DFT results

1. ZrO₂(1̄11) (monoclinic phase, bare surface), reaction Zr(SCH3)4* + 4 H* (on O) → Zr vacancy holding 4 H + Zr(SCH3)4(g) at a top Zr atom (originally bonded to 6 O), surface area of 1.33 nm² per cell: RPBE//r2SCAN+rVV10 (remark: not checked against measurements; a state may be metastable) energy required for desorption of the etch product 1.69 eV